Simulation summary

a shorted capacitor of polar (Pca21) Hf0.5Zr0.5O2 (001) between Ti-ended TiN(111) electrodes, 8 cation planes thick, ordered alloy, rock-salt TiN strained to fit the film, abrupt single-domain model, polarization counted from cubic fluorite, with 1/2 O removed and 1/2 N added for each outermost cation at its top interface, polarized away from the top interface, planes counted from the interface that the polarization points away from; r2SCAN+rVV10 (remark: not checked against measurements; the film became distorted at an interface); Bader charge averaged over the cations in cation plane 1: 2.28 e; Bader charge averaged over the cations in cation plane 2: 2.67 e; Bader charge averaged over the cations in cation plane 3: 2.67 e; Bader charge averaged over the cations in cation plane 4: 2.67 e; Bader charge averaged over the cations in cation plane 5: 2.67 e; Bader charge averaged over the cations in cation plane 6: 2.64 e
short-circuited Mo(110)/Hf0.5Zr0.5O2(001)/Mo(110) capacitor with a polar Pca2_1 film, 8 cation planes thick, ordered alloy, bcc Mo strained to fit the film, abrupt single-domain model, polarization counted from cubic fluorite, with Sc in place of all the outermost cations and 1/2 O removed for each outermost cation at its top interface, polarized away from the top interface, planes counted from the interface that the polarization points away from; r2SCAN+rVV10 (remark: not checked against measurements); Bader charge averaged over the cations in cation plane 1: 2.00 e; Bader charge averaged over the cations in cation plane 2: 2.66 e; Bader charge averaged over the cations in cation plane 3: 2.67 e; Bader charge averaged over the cations in cation plane 4: 2.67 e; Bader charge averaged over the cations in cation plane 5: 2.67 e; Bader charge averaged over the cations in cation plane 6: 2.67 e